First-principles data

Task: estimate the DFT-PBEsol result for ScCsS2 (space group P63/mmc).
Answer: cell volume per atom 24.7 Å³/atom

Task: estimate the rev-vdW-DF2 result for ordered PtS0.2Se1.6Te0.2 (space group P3m1) (ε_biax = +1% in the (0001) plane).
Answer: cell volume per atom 20.7 Å³/atom